Computed values

* polar Pca2_1 Hf<sub>0.5</sub>Zr<sub>0.5</sub>O<sub>2</sub>(001) slab between the Ti faces of two TiN(111) electrodes shorted together, 8 cation planes thick, ordered alloy, rock-salt TiN strained to fit the film, abrupt single-domain model, polarization counted from cubic fluorite, polarized from bottom to top, with one added O atom between cation planes 2 and 3 from the bottom, one per 79 Å², neutral cell, planes counted from the interface that the polarization points away from: r2SCAN+rVV10 (remark: not checked against measurements; the film became distorted at an interface) out-of-plane polar cation-anion offset in cation plane 2 0.25 Å, out-of-plane polar cation-anion offset in cation plane 3 0.20 Å, out-of-plane polar cation-anion offset in cation plane 4 0.21 Å, out-of-plane polar cation-anion offset in cation plane 5 0.21 Å, out-of-plane polar cation-anion offset in cation plane 6 0.22 Å, out-of-plane polar cation-anion offset in cation plane 7 0.14 Å
* orthorhombic (Pca2_1) Hf<sub>0.5</sub>Zr<sub>0.5</sub>O<sub>2</sub>(001) ferroelectric capacitor with Mo(110) electrodes at zero bias, 8 cation planes thick, ordered alloy, bcc Mo strained to fit the film, abrupt single-domain model, polarization counted from cubic fluorite, polarized from bottom to top, with one added O atom between cation planes 3 and 4 from the bottom, one per 79 Å², neutral cell, planes counted from the interface that the polarization points away from: r2SCAN+rVV10 (remark: not checked against measurements) out-of-plane polar cation-anion offset in cation plane 2 0.27 Å, out-of-plane polar cation-anion offset in cation plane 3 0.25 Å, out-of-plane polar cation-anion offset in cation plane 4 0.27 Å, out-of-plane polar cation-anion offset in cation plane 5 0.28 Å, out-of-plane polar cation-anion offset in cation plane 6 0.29 Å, out-of-plane polar cation-anion offset in cation plane 7 0.28 Å
* orthorhombic (Pca2_1) Hf<sub>0.5</sub>Zr<sub>0.5</sub>O<sub>2</sub>(001) ferroelectric capacitor with W(110) electrodes at zero bias, 8 cation planes thick, ordered alloy, bcc W strained to fit the film, abrupt single-domain model, polarization counted from cubic fluorite, with Nb in place of the metal of the electrode's first plane at its top interface, polarized away from the top interface, planes counted from the interface that the polarization points away from: r2SCAN+rVV10 (remark: not checked against measurements) out-of-plane polar cation-anion offset in cation plane 2 0.31 Å, out-of-plane polar cation-anion offset in cation plane 3 0.32 Å, out-of-plane polar cation-anion offset in cation plane 4 0.33 Å, out-of-plane polar cation-anion offset in cation plane 5 0.33 Å, out-of-plane polar cation-anion offset in cation plane 6 0.33 Å, out-of-plane polar cation-anion offset in cation plane 7 0.33 Å